Calculated properties

r²SCAN+SOC gives trigonal Mo2C (P-31m) a density of states within about 0.2 eV of the Fermi energy of 0.622 states/eV per atom.
GGA-PBEsol gives the (10-10) facet of hexagonal Cd3S2Te (P6_3mc) (7.4 Å film) a valence band maximum below the vacuum level of 5.16 eV.
GGA-PBEsol predicts that W substituting for Zr in tetragonal ordered ZrCuGe0.5Si0.5P (P-4m2) (1 in 8) has a density of states within about 0.4 eV of the Fermi energy of 0.293 states/eV per atom.
HISS predicts that Pt3Ag (R-3m) has a computed bandgap of 0.00 eV.
r²SCAN+SOC predicts that Pb substituting for As in Nb3AsTe3 (P63/m) (1 in 6) has a density of states within about 0.4 eV of the Fermi energy of 0.425 states/eV per atom.
optB88-vdW predicts that a neutral In-on-Ga antisite defect (site 4 of 5) in monoclinic ordered In0.125Ga0.625Al0.25P (Pm) (32-atom cell) has a computed maximum bandgap in the neighbourhood of the Fermi energy of 1.346 eV and a computed energy of the lowest unoccupied state relative to the highest occupied state of 1.346 eV.
r²SCAN predicts that the (100) facet of orthorhombic YMn2PN (Cmcm) (7.1 Å film) has an average nearest-neighbor distance of 2.078 Å, a distance between the top and bottom atomic planes of the slab of 5.518 Å and a minimum interatomic distance of 1.880 Å.
HSE predicts that the (100) facet of orthorhombic RbBa2TaO5 (Immm) (4.0 Å film) has a surface energy σ of 0.38 J/m².